First-principles data

NbW (Cmmm)
functional: AM05
E<sub>form</sub>: 0.0 eV atom⁻¹

YAgSeS (Cm)
functional: GGA-PBEsol
electron effective mass m*: 1.00 m_0

WCoPt (Imm2), +1% axial strain in the [010] direction
functional: GGA-PBEsol
remark: without LO-TO splitting
highest phonon wavenumber at q = 0 (without LO–TO splitting): 232 1/cm

In2BAlSb4 (Pm)
functional: r²SCAN
density of electronic states g(E) within roughly 0.2 eV on either side of the Fermi level: 0.064 states/eV per atom

InAl<sub>3</sub>P<sub>2</sub>As<sub>2</sub> (R3m), +2% biaxial strain in (0001), no Poisson relaxation
functional: HSE06
computed band gap E<sub>g</sub>: 2.1 eV

AuGeSiP3 (Cm)
functional: GGA-PBEsol
Debye temperature from elastic constants: 332.3 K

Hf<sub>2</sub>MoAu (P4/mmm)
functional: AM05
density of electronic states g(E) within roughly 0.2 eV on either side of the Fermi level: 0.748 states/eV per atom
mean magnitude of the group velocity on the Fermi surface: 4.262 10⁵ m/s

half-Heusler HfRhAs
functional: r²SCAN+rVV10
volume: 18 A^3/atom

wolframite-type scandium niobate (P2/c)
functional: r²SCAN
minimum distance from Nb to any other atom: 1.882 Å

Ba2AgPO6 (I4/m)
functional: SevenNet-l3i5 (machine-learned potential)
remark: doubtful: it relaxed to a cell whose proportions differ from the given one's by over 8%
E<sub>form</sub>: -1.8 eV atom⁻¹

InScAl<sub>3</sub>N<sub>5</sub> (R3m)
functional: AK13
mean clamped-ion dielectric constant: 5.044
mean long-wavelength refractive index: 2.246

LiK<sub>2</sub>BiBr<sub>6</sub> (R3)
functional: HISS
lowest q = 0 optical phonon frequency ν<sub>opt</sub> (minus sign if imaginary): 28.84 1/cm

Ti<sub>2</sub>TaN<sub>3</sub> (I4/mmm)
functional: r²SCAN
density: 8.849 g/cm³
⟨d<sub>NN</sub>⟩: 2.106 Å
cell length a: 3.047 Å
unit cell dimension c: 12.88 Å
average of the 6 shortest interatomic distances from the Ta site: 2.155 Å

Li2ZnGeTe4 (I-4)
functional: PET-OMat-S (machine-learned potential)
lowest q = 0 optical phonon frequency ν<sub>opt</sub> (minus sign if imaginary): 42.56 1/cm

KAlGeO4 (I-4)
functional: r²SCAN
electron effective mass m*: 0.48 m_0

Y<sub>2</sub>ScRh<sub>3</sub>Ni<sub>6</sub> (C2/m)
functional: GGA-PBEsol
magnetization M: 0.2 μ_B/atom